LAK on r2SCAN geometries run on amorphous InGaZnO4 (a-InGaZnO4), O atom (bonded to 3 In and 2 Ga; 3.25 Å from the defect) at an O vacancy holding one H (charge +1; as H on metal; the missing O was bonded to 2 In, 1 Ga and 1 Zn; nearest metals Ga at 2.0 Å, In at 2.3 Å, Zn at 2.3 Å, In at 2.4 Å and Zn at 3.3 Å) (remark: such values missed their lab check; a learned potential made the glass; the sign means little, as η is near 1) finished: quadrupole coupling C_Q of ¹⁷O = -2.76 MHz